cubic CoHfF$_6$ (#225)
functional: LDA
spin polarization around the Fermi energy: -100 %
largest atomic spin magnetic moment: 2.668 μ_B

zinc-blende CdTe
functional: GW (G0W0@PBE)
theoretical minimum direct energy gap: 1.565 eV
lab value: band gap = 1.44 eV (β, 300 K)

tetragonal Sn$_2$CGe (#115), at a pressure of 1.5 GPa
functional: r²SCAN
D(E$_F$): 0.090 states/eV per atom

orthorhombic ordered InP$_{0.4}$Sb$_{0.6}$ (#44), +1% uniaxial deformation along [010]
functional: GGA-PBEsol
strain energy: 0.625 meV/atom
uniaxial stress (+ tensile, − compressive): 0.662 GPa

Sb (P63/mmc)
functional: PBE+D3(BJ)
Voigt–Reuss–Hill shear modulus: 21.44 GPa
E$_{VRH}$: 57.11 GPa
energy difference ΔE with respect to the R$\bar{3}$m phase: 135.8 meV/atom
Poisson's ratio (Voigt–Reuss–Hill average): 0.332
v$_L$ (polycrystal): 3.472 km/s
transverse sound velocity v$_t$ of the polycrystalline aggregate: 1.743 km/s
lab value: Sb (A7, R-3m): shear modulus = 20.7 GPa; Sb (R-3m): Poisson's ratio = 0.251; Sb (rhombohedral, R-3m): Young's modulus = 78 GPa, longitudinal speed of sound = 3140 m/s (293 K); Sb (α-As type, R-3m): transverse speed of sound = 1800 m/s

fcc Fe
functional: GGA-PBE
remark: not the ground state
D(E) averaged from about 0.2 eV below to about 0.2 eV above E$_F$: 1.474 states/eV per atom
mean magnitude of the group velocity on the Fermi surface: 3.735 10⁵ m/s
spin polarization around the Fermi energy: 15.21 %
largest atomic spin magnetic moment: 1.057 μ_B
lab value: ordered moment = 0.7 μB (fcc, for Fe, metastable fcc phase)

rhombohedral Pt$_3$NiAl$_4$ (#146), +3% uniaxial deformation along [11$\bar{2}$0]
functional: PET-OMat-S (machine-learned potential)
strain energy: 7.664 meV/atom
uniaxial stress (+ tensile, − compressive): 5.607 GPa

Ga3AlN3Sb (P3m1), +3% biaxial strain in the (0001) plane, other dimensions held
functional: rev-vdW-DF2
strain energy: 23.49 meV/atom
mean biaxial stress (tension positive): 7.780 GPa

rhombohedral MoSn$_3$S$_8$ (#166)
functional: GGA-PBE
ΔE$_f$: -0.37 eV per atom

tetragonal TiTaNbC$_3$ (#107), +1.6% biaxial strain in (001), no Poisson relaxation
functional: r²SCAN
mean nearest-neighbour distance: 2.176 Å
shortest Ti nearest-neighbour distance: 2.185 Å
maximum distance from Ti to its first-shell neighbors: 2.254 Å

rhombohedral Ta$_8$C$_5$ (#166)
functional: r²SCAN
D(E) averaged from about 0.4 eV below to about 0.4 eV above E$_F$: 0.420 states/eV per atom

rhombohedral ordered Na$_{0.5}$Li$_{0.5}$TaO$_3$ (#155), uniaxial [1$\bar{1}$00] strain of +4.5%, laterally clamped
functional: GGA-PBE
average electron effective mass: 0.53 m_0

monoclinic PtPdSi$_2$ (#11), (010) in-plane biaxial strain of -3%
functional: rev-vdW-DF2
D(E) averaged from about 0.2 eV below to about 0.2 eV above E$_F$: 0.208 states/eV per atom

rhombohedral SrAg$_4$AsSb (#160), uniaxial [0001] strain of -2.4%, laterally clamped
functional: PET-OMAD-S (machine-learned potential)
strain energy: 3.305 meV/atom
uniaxial stress (+ tensile, − compressive): -2.136 GPa

AsI3 (R-3), at 2 GPa
functional: B3PW91
theoretical band gap E$_g$: 3.00 eV
lab value: AsI3 (R-3) at ambient pressure: band gap = 2.08 eV (293 K, indirect, optical absorption)

monoclinic ordered Sc$_{0.5}$Al$_{0.5}$N (#12)
functional: GGA-PBE
atomic volume: 11.7 Å³ per atom

monoclinic ordered Al$_{0.25}$In$_{0.25}$Ga$_{0.5}$Sb (#6), (001) in-plane biaxial strain of -0.8%
functional: PET-OMAD-S (machine-learned potential)
atomic volume: 29.8 Å³ per atom

cubic IrAu$_3$N (#221)
functional: GGA-PBE
atomic volume: 16.0 Å³ per atom

ScHO2 (Cmc21), at 4 GPa
functional: LDA
theoretical band gap E$_g$: 4.41 eV

rhodochrosite (MnCO3) (R-3c), +4.5% shear strain between [0001] and [11-20]
functional: GGA-PBE
remark: not the ground state
magnetic moment: 1.00 Bohr magnetons per atom

hexagonal MnNBr (#187)
functional: LDA
remark: not the ground state
atomic volume: 16.6 Å³ per atom

tetragonal Ba$_5$Ge$_3$H (#140)
functional: PET-OMAD-S (machine-learned potential)
remark: without LO-TO splitting
highest phonon wavenumber at q = 0 (without LO–TO splitting): 705 1/cm

In3GaSe3S (P3m1), -0.5% biaxial strain in the (0001) plane
functional: LDA
remark: doubtful: the gap is so narrow that the bands may be inverted
average electron effective mass: 0.07 m_0

trigonal ordered Si$_{0.5}$Ge$_{0.5}$ (#164), (11$\bar{2}$0) in-plane biaxial strain of +2.4%
functional: PET-OMat-S (machine-learned potential)
lowest q = 0 optical phonon frequency ν$_{opt}$ (minus sign if imaginary): 84.37 1/cm